Compound	Space group	System	Method	Electron-phonon coupling λ	expt.
Ti3TaS4	P-6m2	-	linear response in r2SCAN	0.23	-
rock-salt titanium(III) nitride	Fm-3m	-	linear response in r2SCAN	0.75	-
ScTi4N5	I4/m	-	linear response in PBEsol	0.61	-
Ti3NbN4	P-3m1	-	linear response in r2SCAN	0.55	-
rock-salt scandium monoselenide	Fm-3m	spin-orbit: if heavy	linear response in r2SCAN	1.50	-
Ti4GaN2	Cmcm	-	linear response in r2SCAN	0.31	-
ScZrNi4B4C2	P4mm	spin-orbit: if heavy	linear response in r2SCAN	0.71	-
Ti4Ta2C5	C2/m	-	linear response in r2SCAN	0.30	-
RbNb6S8	P-6	-	linear response in r2SCAN	0.45	-
Ti4SiN3	R-3m	-	linear response in r2SCAN	0.57	-
VMo	Fd-3m	spin-orbit: if heavy	linear response in r2SCAN	0.39	-
MoH2	Fm-3m	spin-orbit: if heavy	linear response in r2SCAN	0.98	-
hcp aluminium	-	-	linear response in r2SCAN	0.44	Al (Fm-3m): electron–phonon coupling constant = 0.4 (approximate)
Nb4C3O2	R-3m	-	linear response in r2SCAN	1.66	-
CoNi4Zn2Si8	I-4m2	spin-orbit: if heavy	linear response in r2SCAN	0.38	-
Al7B18	R-3m	spin-orbit: if heavy	linear response in r2SCAN	0.46	-
Ca4ZnSi7	P-6m2	spin-orbit: if heavy	linear response in r2SCAN	1.28	-
Nb3BN	R-3	spin-orbit: if heavy	linear response in r2SCAN	0.70	-
La3S4	I-43d	-	linear response in PBEsol	1.18	-
ZrNb7	Im-3m	-	linear response in PBEsol	1.54	-
Nb4Sn	Cmmm	-	linear response in r2SCAN	1.22	-
Ti5ON4	I4/m	spin-orbit: if heavy	linear response in r2SCAN	0.74	-
Ti5C4H	I4/m	spin-orbit: if heavy	linear response in r2SCAN	0.42	-
BaGe (barium monogermanide)	Cmcm	spin-orbit: if heavy	linear response in r2SCAN	0.18	-
CaGe	Cmcm	spin-orbit: if heavy	linear response in r2SCAN	0.27	-
YMg4Nb3	P4/mmm	spin-orbit: if heavy	linear response in r2SCAN	0.55	-
Ba3Nb4O12	Im-3m	-	linear response in r2SCAN	0.23	-
LiB2C2	Pnnm	spin-orbit: if heavy	linear response in r2SCAN	0.80	-
Ti3B2N2	R-3m	-	linear response in r2SCAN	0.49	-
Zr7TaN8	Fm-3m	-	linear response in r2SCAN	1.12	-
PdAuH	R3m	-	linear response in r2SCAN	0.32	-
V6CoGa	Pm-3	spin-orbit: if heavy	linear response in r2SCAN	1.15	-